DFT results

PBEsol predicts that neutral antisite Zn on the In sublattice (Zn_In) (2-fold site) in In₅ZnRh₂ (P4₂/m) (32-atom host supercell, chemical potentials taken from the elemental phases) has a formation energy of 0.13 eV.
SevenNet-0 (machine-learned potential) gives a neutral Mn monovacancy (V_Mn) in GaNiRhMn (F4̄3m) (32-atom host supercell, chemical potentials taken from the elemental phases) a formation energy of 1.32 eV.